{"formula": "reaction Ir(CH2CHCHCH2)(Cp)* → Ir(Cp)* + CH2CHCHCH2* on Ir(211)", "xc": "r²SCAN+rVV10//rev-vdW-DF2", "remark": "this method puts whole depositions too far uphill", "reaction energy for separately adsorbed reactants and products [eV]": -1.88}